H/Si(100)-(2×1) at 1 ML coverage (one H on each dimerized Si), band of the Si-H stretch of SiH bonded to three Si (4 modes per cell) at the reacting site before the step Si-H* + Hf(OMe)4 → Si-Hf(OMe)3* + MeOH, 1.2 nm² cell
functional: rev-vdW-DF2
harmonic wavenumber (intensity-weighted mean): 2082 cm-1

first transition state in the aqueous cleavage of the Zr-N bond of Zr(OH)3-NH2 (a cluster model of the oxidised surface of a nitride of Zr) by F⁻, 3 further explicit waters, etchant at 1 mol/L, a path on which the metal first binds the new group; at this point: Zr-F forms
functional: ωB97M-V/SMD//B3LYP-D4
Zr-F Wiberg bond order (forming bond): 0.10

extra hydrogen atom in an interstitial position near the boundary between Al2O3 (amorphous) and In2O3(001) (bixbyite), 0.9 Å into the bixbyite In2O3 from interface 1, bonded to 1 O at charge +1, bonded to 1 Al + 1 In at charge -1
functional: r²SCAN
remark: one site in one model; one charge is only metastable; includes a wider rearrangement of the stack; its depth differs with its charge; the same calculation in HSE06 missed its lab check
transition level above valence band of bixbyite In2O3 (+1/0): 5.14 eV
transition level above valence band of bixbyite In2O3 (+1/-1): 3.20 eV

ZB gallium arsenide, V_Ga-S_As, net spin 1 μB at charge -1 and 0 μB at charge -2
functional: HSE06
mass-weighted displacement ΔQ between the charge states (-1/-2): 2.66 amu^½ Å
largest displacement of an atom between the charge states (-1/-2): 0.10 Å

hydroxylated α-Al2O3(0001), with 15.3 bridging OH per nm², reaction O-H* + O-Hf(NEtMe)3* → (O)2Hf(NEtMe)2* + HNEtMe (later ligand exchange; following O-H* + Hf(NEtMe)4 → O-Hf(NEtMe)3* + HNEtMe; the grafted Hf is bonded to one O and two OH of the surface), 1.37 nm² cell
functional: rev-vdW-DF2//r2SCAN+rVV10
remark: r2SCAN+rVV10 missed its lab check on barriers; the path ends above the lowest product, and the step's own rise may be far lower
overall barrier (largest rise from any state to a later one, desorption included): 0.92 eV

amorphous SiO2 with 4.1 OH per nm², band of the antisymmetric C-H stretch of CH2 bonded to C and N (mixed with the symmetric C-H stretch of CH3 bonded to C; the higher in wavenumber of 2 such; one mode per cell) at the reacting site before the step (O)2Hf(NEtMe)2* + H2O → (O)2Hf(NEtMe)(OH)* + HNEtMe (earlier: Hf(NEtMe)4 binds at O-H and loses NEtMe as HNEtMe, then the grafted group loses NEtMe as HNEtMe to another O-H), 1.5 nm² cell
functional: rev-vdW-DF2
remark: not checked against measurements; one small patch, and a learned potential made the glass
infrared intensity (per cell, field normal to the surface): 12 km/mol

a-InGaZnO (In:Ga:Zn = 5:1:3), O atom (bonded to 2 In and 1 Ga; 3.46 Å from the defect) at an O vacancy with one H 2.4 Å away (charge -1; as H on metal; the missing O was bonded to 2 In, 1 Ga and 1 Zn; the metals nearest to the vacant site are In at 1.5 Å, In at 1.8 Å, Zn at 2.6 Å, Ga at 2.9 Å and Zn at 3.7 Å)
functional: r²SCAN
remark: such values missed their lab check; a learned potential made the glass; it may ionize in a larger cell; metals trap two of the electrons, and in HSE06 such forms are almost never as stable as charge +1
quadrupole coupling C_Q of ¹⁷O: 5.52 MHz
field-gradient asymmetry η: 0.60

diamond-cubic germanium [Fd-3m], Pt_Ge defect, at the measured lattice, charge +1, spin 1/2, about C3v symmetry, nucleus: Pt with 4 Ge at 2.41 Å, part of the defect and with the most spin
functional: DD-PBE0 on HSE06 geometries
remark: transition-metal guests' couplings missed their lab check; sensitive to the k-mesh; rough, as it's sensitive to the k-mesh; the orbital term is left out, and may be large
axial ¹⁹⁵Pt hyperfine coupling b (A∥ = a + 2b): 219 MHz

SiMe3Cl adsorbed on TiN(111), with a full layer of F in the places of the next N, coverage 1.08 per nm², intact
functional: r2SCAN+rVV10
remark: an idealized termination; at best metastable, as a reacted form is lower in r2SCAN+rVV10
shortest nonbonded distance from adsorbate Cl to surface F: 3.21 Å

baddeleyite-type hafnium oxide, Re_Hf defect, charge +2, spin 1/2, about C1 symmetry, nucleus: Hf with 7 O at 2.02 to 2.26 Å, 3.33 Å from the atom with the most spin
functional: r2SCAN on HSE06 geometries
remark: hardly checked against measurements for such a metal; the isotropic part lacks core polarization
isotropic ¹⁷⁷Hf hyperfine coupling a: 9.26 MHz
axial ¹⁷⁷Hf hyperfine coupling b (A∥ = a + 2b): 0.65 MHz

reaction Ir(hfac)(CO)2(g) + 15/4 O2(g) → Ir(s) + 5/2 CF2O(g) + 9/2 CO2(g) + HF(g), hfac: hexafluoroacetylacetonate
functional: RPBE//rev-vdW-DF2
remark: this method missed its lab check, putting depositions too far uphill
electronic reaction energy: -16.72 eV
reaction free energy with each gas at 1 bar (200 °C): -19.01 eV
reaction free energy with each gas at 1 bar (300 °C): -19.47 eV
reaction free energy with each gas at 1 bar (400 °C): -19.94 eV

a-InGaZnO (In:Ga:Zn = 3:2:1), Ga atom (bonded to 4 O; 2.84 Å from the defect) at an O vacancy holding one H (charge -1; as H on metal; the missing O was bonded to 1 In, 1 Ga and 1 Zn; nearest metals In at 1.9 Å, Ga at 2.0 Å, Zn at 2.4 Å, In at 2.5 Å and Ga at 3.0 Å)
functional: LAK on r2SCAN geometries
remark: such values missed their lab check; a learned potential made the glass; it may ionize in a larger cell; metals trap two of the electrons, and in HSE06 such forms are almost never as stable as charge +1; includes a lasting rearrangement of the glass; the sign means little, as η is near 1
quadrupole coupling C_Q of ⁷¹Ga: -15.7 MHz

amorphous In-Ga oxide (In:Ga = 1:2), 11 O atoms (those within 4 Å of the defect) at interstitial H (charge -1; as H on metal; nearest metals Ga at 1.6 Å, In at 2.1 Å, Ga at 2.8 Å, Ga at 2.8 Å and Ga at 2.8 Å)
functional: r²SCAN
remark: not checked against measurements; a learned potential made the glass; usually not the lowest form at this charge; without the cell's charged background, about 0.2 eV higher per unit of positive charge
mean initial-state O 1s binding-energy shift (relative to the same atoms without the defect): -0.14 eV

zinc blende AlN with Sr on 12.5% of the cation sites and Si on 12.5% of the cation sites, stress-free, one quasi-random Al36Sr6Si6N48 cell
functional: HSE06 on r2SCAN+rVV10 geometries
remark: this method missed its lab check
theoretical band gap (counting any defect levels): 3.2 eV

ligand redistribution InH2Cl(g) + BH3(g) → InH3(g) + BH2Cl(g)
functional: collision-limit rate theory on PBE0-D3(BJ)//ωB97X-D3(BJ)
remark: not checked against measurements; no saddle was found, and the real rate may be far lower
log10 of an upper bound on the rate constant in cm³ molecule⁻¹ s⁻¹ (100 °C, high-pressure limit): -12.6
log10 of an upper bound on the rate constant in cm³ molecule⁻¹ s⁻¹ (200 °C, high-pressure limit): -11.9
log10 of an upper bound on the rate constant in cm³ molecule⁻¹ s⁻¹ (300 °C, high-pressure limit): -11.4
log10 of an upper bound on the rate constant in cm³ molecule⁻¹ s⁻¹ (400 °C, high-pressure limit): -11.1

tantalum nitride [P-62m], Zn_Ta defect, the lowest of the inequivalent sites
functional: r²SCAN
remark: not checked against measurements; may not be converged with the cell's size
solution energy (against bulk Zn and bulk Ta): 3.14 eV

single Al adatom on the Os(0001) surface
functional: GGA-PBEsol
remark: the same calculation in r2SCAN+rVV10 missed its lab check on barriers
hopping diffusion barrier in the easiest direction: 0.246 eV

tetragonal SnO2 (P42/mnm) doped with 5.7×10²⁰ cm⁻³ Br (1.04% of the O sites), periodic array of neutral dopants, at the undoped r2SCAN lattice, site symmetry mm2, no spin-orbit coupling
functional: TASK on r2SCAN geometries
remark: the same calculation in HSE06 missed its lab check; another form is close in energy, and other methods may prefer it
rise of the absorption edge (undoped host with as many electrons in rigid bands): 0.956 eV
optical effective mass (undoped host with as many electrons in rigid bands): 0.358 m_e
unscreened plasma energy (undoped host with as many electrons in rigid bands): 1.49 eV

ligand redistribution SnCl4(g) + BBr3(g) → SnBrCl3(g) + BBr2Cl(g)
functional: PW6B95-D3(BJ)//ωB97X-D3(BJ)
remark: not checked against measurements
reaction enthalpy at 298 K: -26.3 kJ/mol

cobalt [P6_3/mmc], (3-1-20) face, unreconstructed, terrace ending in a close pair of planes, vicinal to (10-10), second lowest-energy edge termination in PBEsol, whose least coordinated atom is Co with 5 neighbours
functional: GGA-PBEsol
remark: not checked against measurements
work function: 4.3 eV
experimental value: Co (phase not stated): work function 5 eV (clean surface in vacuum)

non-crystalline InGaZnO4 carrying 6.9 OH per nm² of surface, C atom (in C6H14O2Ti; bonded to 3 H and C; one of 4 alike) of the adsorbed product of the step O-H* + O-Ti(OiPr)3* → (O)2Ti(OiPr)2* + iPrOH (earlier: Ti(OiPr)4 binds at O-H and loses OiPr as iPrOH), coverage 0.86 per nm²
functional: PBEsol ΔSCF on r2SCAN+rVV10 geometries
remark: its lab check passed, but had no case like this; one small patch, and a learned potential made the glass; the surface is metastable, as it has a lower form; the product may have lower forms
core-level C 1s binding energy (from the vacuum level of the adsorbate-free surface, calibrated to one measured line): 289.67 eV

niobium diboride [P6/mmm], F_i defect, most stable site, F next to 1 B
functional: r²SCAN
remark: the real crystal is probably full of vacancies, unlike this ideal one
vibrational energy ħω of F in the fixed host (lowest of three modes): 58 meV
vibrational energy ħω of F in the fixed host (middle of three modes): 58 meV
vibrational energy ħω of F in the fixed host (highest of three modes): 58 meV

AlN(10-10) passivated with one NH2 group on every outermost Al and one H atom on every outermost N, band of the antisymmetric Mo-O stretch of O bonded to Mo (mixed with the twist of NH2 bonded to Al and Mo; one mode per cell) at the reacting site after the step N-H* + MoO2Cl2 → N-MoO2Cl* + HCl, 0.9 nm² cell
functional: rev-vdW-DF2
remark: not checked against measurements; the product may have lower forms
infrared intensity (per cell, field normal to the surface): 19 km/mol

zinc-blende GaP [F-43m], Si on Ga's site next to a vacancy of Ga, charge +1, spin 3/2, about Cs symmetry, nucleus: P with 1 Si at 2.26 Å and 2 Ga at 2.40 Å, 3.87 Å from the atom with the most spin
functional: HSE06
remark: the ground state is unsure; the isotropic part lacks core polarization
principal ³¹P hyperfine value (smallest in size): 149 MHz
principal ³¹P hyperfine value (middle in size): 151 MHz
principal ³¹P hyperfine value (largest in size): 233 MHz

saddle point for the gas-phase GaH(C2H5)2 + H2 → GaH2(C2H5) + C2H6 protonolysis reaction, singlet path
functional: ωB97X-D3(BJ)
H-C distance (forming bond): 1.51 Å
H-C Mayer bond order (forming bond): 0.28

a-InGaZnO (In:Ga:Zn = 1:2:1), Ga atom (bonded to 4 O at 1.82 to 1.90 Å) (the lower in coupling of 2 such), defect-free, quenched sample 6
functional: r²SCAN
remark: such values missed their lab check; a learned potential made the glass
quadrupole coupling C_Q of ⁷¹Ga: 13.7 MHz
field-gradient asymmetry η: 0.18

vitreous GeO2, one HF molecule
functional: transition-state theory on r2SCAN on r2SCAN+rVV10 geometries
remark: not checked against measurements; a learned potential made the glass; may hold only below about 10^1 Pa; uncertain by an order of magnitude or more; a real film may be far more permeable; in some cells a lower path may be missing, or the gas reacts beyond the saddle, or one of the path's saddles is unconfirmed, so the barrier may be too low
log10 of the permeability in mol/(m s Pa) (dilute gas, 25 °C, median over 5 cells): -15.2

reaction Ru(CH2CHCHCH2)(PhEt)* → Ru(PhEt)* + CH2CHCHCH2* on Ru(0001), PhEt: ethylbenzene
functional: r2SCAN+rVV10//rev-vdW-DF2
remark: this method puts whole depositions too far uphill; a bond is so stretched that an adsorbate may be little more than its pieces
reaction energy (each species adsorbed separately): -0.80 eV

titanium silicon carbide [P6_3/mmc], palladium hopping between interstitial positions
functional: RPBE on r2SCAN geometries
remark: not checked against measurements
migration barrier (within the (001) plane): 0.17 eV
solution energy at the highest saddle (against bulk Pd): 0.65 eV

WSSe (Se-W-S upward) sliding atop WSSe (S-W-Se upward) from AbA BcB to AbA CaC stacking, under a vertical pressure of 2 GPa, sites lettered from the bottom, anions in capitals
functional: rev-vdW-DF2
remark: the same calculation in r2SCAN+rVV10 missed its lab check; sensitive to the choice of valence shells
width of a shear domain wall (Frenkel-Kontorova model): 3.22 nm

free-standing (100) slab of polar orthorhombic (Pca21) ZrO2 with 3 cation layers, polar axis c, bare
functional: HSE06 on r2SCAN+rVV10 geometries
remark: this method missed its lab check; it may have no barrier to the lower form; only metastable; the k-mesh can miss a band edge
ionisation energy (from the bulk band edge, face with the higher vacuum level): 8.65 eV
ionisation energy (from the bulk band edge, face with the lower vacuum level): 8.38 eV

amorphous In-Ga-Zn oxide (In:Ga:Zn = 1:4:1), O atom (of a hydroxyl; neighbours Ga at 2.02 Å (which has 5 O), Zn at 2.04 Å (3 O), In at 2.29 Å (6 O); H at 0.974 Å; 0.97 Å from the defect) at interstitial H (charge -1; as a hydroxyl; nearest metals Zn at 2.3 Å, Ga at 2.3 Å, In at 2.5 Å, Ga at 2.8 Å and Ga at 3.0 Å)
functional: LAK on r2SCAN geometries
remark: such values missed their lab check; a learned potential made the glass; metals trap two of the electrons, and in HSE06 such forms are almost never as stable as charge +1
quadrupole coupling C_Q of ¹⁷O: -5.59 MHz
field-gradient asymmetry η: 0.15